First-principles data

Formula; Symmetry; Case; Functional; Remark; Result
trigonal AlGa5As4Sb2; P3m1; biaxially strained by -1.2% in the (0001) plane; PET-OMat-S (machine-learned potential); -; "energy relative to the unstrained cell 3.001 meV/atom; mean in-plane stress, positive in tension -1.567 GPa"
monoclinic TaBiBa2O6; C2/m; biaxially strained by -3% in the (010) plane; DFT (r2SCAN); doubtful: two programs disagree under PBEsol; energy relative to the unstrained cell 24.76 meV/atom
L12 AgPt3; -; uniaxial [111] strain of +1.5%; PET-MAD-S 1.6 (machine-learned potential); -; "energy relative to the unstrained cell 1.840 meV/atom; uniaxial stress, positive in tension 2.444 GPa"
monoclinic CoCs2SeSF; Cm; uniaxially strained by +2% along [11-20], zero transverse strain; DFT (r2SCAN); -; "energy relative to the unstrained cell 2.532 meV/atom; uniaxial stress, positive in tension 1.725 GPa"